Calculated properties

1. O vacancy with 2 N in place of 2 O beside it near the interface of monoclinic HfO2(001) on amorphous SiO2, defect depth 0.2 Å from interface 1, host m-HfO₂: TASK (remark: one site in one model; a metastable level in HSE06; involves a charge at which two N have bonded as N2 or its anion; a nearby site is lower; a lower state of another sort isn't counted; the defect moves or rebonds away from this site; includes a wider rearrangement of the stack; the same calculation in HSE06 missed its lab check) +4/+3 transition energy with respect to the valence-band top of monoclinic HfO₂ 1.41 eV